DFT results

When rhombohedral bismuth arsenide (Bi₇As) in R3m is calculated with PBEsol+D3(BJ) (remark: doubtful: it includes the strain energy of another functional's geometry), the mixing enthalpy (reference states: Bi and As, both in space group R3̄m) is 30.76 meV atom⁻¹.
When rhombohedral bismuth arsenide (BiAs₇) in R3m is calculated with PBEsol+D3(BJ) (remark: doubtful: it includes the strain energy of another functional's geometry), the mixing enthalpy (reference states: Bi and As, both in space group R3̄m) is 56.39 meV atom⁻¹.